First-principles data

Formula  Symmetry  Method  Remark  ΔE (vs. Pca21 phase) [meV/atom]
anatase HfO2  I41/amd  DFT (PBE)  doubtful: it includes the strain energy of another functional's geometry  -5.12